Calculated properties

According to DFT (r2SCAN), a neutral tin monovacancy (4-fold site) in Sr2Cu4GaSn3 (P-4m2) (simulation box of 30 atoms) has a density of electronic states g(E) within roughly 0.4 eV on either side of the Fermi level of 0.430 states/eV per atom.